crystal, symmetry, functional, result
SmEuCuS3, Pnma, DFT (r2SCAN), bulk modulus 59 GPa
Fe7O8, P-1, r²SCAN+U, single-crystal elastic constant C24 1.4 GPa; single-crystal elastic constant C25 5.9 GPa; single-crystal elastic constant C26 -2.7 GPa; single-crystal elastic constant C34 5.5 GPa; single-crystal elastic constant C35 9.9 GPa; single-crystal elastic constant C36 -0.5 GPa
Co5NiPt4, Pmmm, DFT (r2SCAN), G 92.9 GPa; elastic modulus 245 GPa; Poisson's ratio 0.32; density 14.6 g/cm³; bulk modulus of elasticity 226 GPa; Ranganathan–Ostoja-Starzewski anisotropy index 2.0
LaNiZnAl, R3m, DFT (r2SCAN), cell volume per atom 20.1 Å³/atom